First-principles data

* amorphous In-Ga-Zn-O (In:Ga:Zn = 2:1:3), O atom (bonded to 2 In, 1 Ga and 1 Zn at 1.84 to 2.30 Å), defect-free, quenched sample 5: LAK on r2SCAN geometries (remark: such values missed their lab check; a learned potential made the glass; the sign means little, as η is near 1) nuclear quadrupole coupling constant C_Q of ¹⁷O -2.31 MHz
* clean (0001) surface of α-quartz SiO2, reconstructed into siloxane bridges, C atom (in C9H24HfN3; bonded to 2 H, N and C; one of 3 alike) of the adsorbed product of the step Hf(NEtMe)4 → Hf(NEtMe)3* + NEtMe*, coverage 0.70 per nm²: PBEsol ΔSCF on r2SCAN+rVV10 geometries (remark: not checked against measurements; the product may have lower forms) XPS chemical shift of C 1s vs. C bonded to 2 H, N and C in Hf(NEtMe)4(g) 0.09 eV
* rock salt AlN with Sr on 4.17% of the cation sites and Si on 4.17% of the cation sites, stress-free, one quasi-random Al44Sr2Si2N48 cell: r2SCAN+rVV10 (remark: not checked against measurements) cell length a 4.094 Å
* N vacancy near the interface of SiO2 on polar GaN surfaces, 5.9 Å into the GaN from interface 2, the N face, (000-1), of GaN against SiO2: HISS (remark: one site in one model; the same calculation in HSE06 missed its lab check) +1/0 CTL relative to the GaN VBM 3.53 eV, 0/-1 CTL relative to the GaN VBM 3.60 eV
* monoclinic gallium oxide, complex formed by interstitial Ga and N replacing O, in its lowest form at each charge: HSE (remark: not checked against measurements) relaxation volume in charge state 0 21.9 Å^3, dE_f/dε for biaxial strain in the (001) plane, tension positive, q = 0 -278 meV/%, dE_f/dε (uniaxial stress ∥ [100], tensile ε > 0, q = 0) -66 meV/%
* Mn on the Al site at the 180° domain boundary on the (11-20) plane in wurtzite AlN, the armchair inversion boundary, charge -1, one defect per 107 Å² of wall, wall moving held flat: r2SCAN on r2SCAN+rVV10 geometries (remark: not checked against measurements; uncorrected for its images' field, which can attract the wall) activation energy of the single wall step that crosses the defect, taken in the easier direction 1.954 eV, barrier to the wall stepping through the defect in the less favorable direction 1.954 eV, overall activation energy for the domain wall to cross the defect, easier direction 2.153 eV, overall migration barrier of the domain wall past the defect in the harder direction 2.153 eV
* gaseous TaCl2Br2, name: dibromodichlorotantalum: G0W0@ωB97X-D3(BJ)//ωB97X-D3(BJ) (remark: not checked against measurements) binding energy of occupied level 13, counted from the highest, with levels of like energy grouped 24.2 eV, binding energy of occupied level 14, counted from the highest, with levels of like energy grouped 25.1 eV
* metal-ferroelectric-metal stack of (001)-oriented P4mm BaTiO3 and Pt(001) electrodes at zero bias, 17 cation planes thick, ending in BaO, fcc Pt strained to fit the film, abrupt single-domain model, with Pb in place of all the outermost cations at its top interface, polarized toward the top interface, at the interface that the polarization points toward: r2SCAN+rVV10 (remark: not checked against measurements) number of contacts per unit area between film Pb and electrode Pt atoms 6.4 per nm², min. contact length (film Pb to electrode Pt) 2.67 Å, average Pb(film)–Pt(electrode) contact distance 2.67 Å
* PSG with a cation fraction P/(P + Si) of 1/9 (model Si32P4O74), reaction P-O + HBr → P-Br + H-O of one molecule with one P-O bond, at one 1.58 Å bond picked for a low transition state and for a low product, with the attacked P bonded to 4 O, and the leaving O to 1 P and 1 Si at an angle of 143° to the bond: r2SCAN+rVV10 (remark: this method missed its lab check on reaction energies; the glass is a bond-switching model) ΔG_rxn (25 °C, each gas at 1 bar) 0.46 eV, ΔG_rxn (400 °C, each gas at 1 bar) 1.03 eV, ΔG_rxn (900 °C, each gas at 1 bar) 1.76 eV
* Ti vacancy in a stack of amorphous HfO2 between TiN(001) electrodes with 5.2 more O per nm², 4.3 Å inside the electrode from interface 1, at a site bonded to 6 N, 8.6×10¹³ per cm²: GGA-PBEsol (remark: one site in one model; not checked against measurements) formation energy at the electrode's Fermi level against hcp Ti 3.77 eV
* [Zn(C7H3NO4)(H2O)3] dissolved in water, octahedral, singlet, ligand bound by 2 carboxyl O and 1 ring N; ligand, in any protonation state: dipicolinate: ωB97M-V/SMD//B3LYP-D4 with 12 explicit outer waters sum of IAO charges on the outer-shell water molecules 0.10 e
* reaction cyclo[CH2CH2CHCHCHCHCHCH]* → cyclo[CH2CHCHCHCHCHCHCH]* + H* on Al/Cu-terminated η2-CuAl(001) (axes b < c < a): harmonic transition-state theory on RPBE//rev-vdW-DF2 log10 of the forward rate constant in s⁻¹ at 200 °C -0.2, log10 of the forward rate constant in s⁻¹ at 300 °C 2.1, log10 of the forward rate constant in s⁻¹ at 400 °C 3.7, base-10 logarithm of the per-site reverse rate constant in s⁻¹ at 300 °C and unit coverages 5.7, common logarithm of the reaction probability per molecule striking the surface from the gas at 300 °C -4.3